GGA-PBEsol run on single Nb adatom at a densely packed step edge of Ta(110) finished: adatom energy at the step bottom relative to the terrace = -1.373 eV